DFT results

Calculations on a F(S) center in orthorhombic RhSbS3 (space group Pnma) (4c site (0.17, 0.25, 0.49), most favorable growth conditions for this defect) with r2SCAN with HSE06 band edges yield a midgap formation energy of 1.24 eV. With r2SCAN with HSE06 band edges, we obtain for a Si(Sb) center in monoclinic Sr2YSbO6 (space group P2_1/c) (in the growth regime where the defect forms most readily) (remark: further charges may be stable) a midgap formation energy of 1.93 eV. Calculations on a C(P) center in tetragonal Cd2SnSiP4 (space group I-4) (in the growth regime where the defect forms most readily) with r2SCAN with HSE06 band edges (remark: further charges may be stable) yield a midgap formation energy of 2.30 eV. With r2SCAN with HSE06 band edges, we obtain for a V(Sn) center in orthorhombic SrCaSn (space group Pnma) (in the growth regime where the defect forms most readily) (remark: further charges may be stable) a midgap formation energy of 0.68 eV. With r2SCAN with HSE06 band edges, we obtain for a V(Cl) center in monoclinic ErMoO4Cl (space group C2/m) (in the growth regime where the defect forms most readily) (remark: further charges may be stable) a midgap formation energy of -0.05 eV. Calculations on Mg on Cu's site in LaCuSe2 (space group P21/c) (in the growth that favours it most) with r2SCAN with HSE06 band edges (remark: further charges may be stable) yield a midgap formation energy of 1.08 eV. With r2SCAN with HSE06 band edges, we obtain for a Ga(Ge) center in hexagonal Ca3Ge4 (space group P6_3/m) (Wyckoff position 6h (0.37, 0.06, 0.25), at the chemical potential limit most favourable to the defect) a midgap formation energy of 0.38 eV. With r2SCAN with HSE06 band edges, we obtain for a V(In) center in trigonal Ag2ScInO4 (space group P-3m1) (at the chemical potentials of the host's decomposition phases) (remark: further charges may be stable) a midgap formation energy of 4.56 eV. With r2SCAN with HSE06 band edges, we obtain for Mg vacancy in AgMgVO4 (space group Pnma) (in equilibrium with the phases into which the crystal would decompose) (remark: further charges may be stable) a midgap formation energy of 0.46 eV. With r2SCAN+rVV10 with HSE06 band edges, we obtain for a V(Tl) center in rhombohedral TlBiS2 (space group R-3m) (in the growth regime where the defect forms most readily) a midgap formation energy of 0.11 eV. Calculations on a Mg(Cu) center in lapieite (CuNiSbS3) (in the growth regime where the defect forms most readily) with r2SCAN with HSE06 band edges yield a midgap formation energy of 0.73 eV. With r2SCAN with HSE06 band edges, we obtain for N vacancy in GaAlN2 (space group Pmc21) (site 2b at 0.5 0.34 0.87, in the growth that favours it most) (remark: further charges may be stable) a midgap formation energy of 2.33 eV.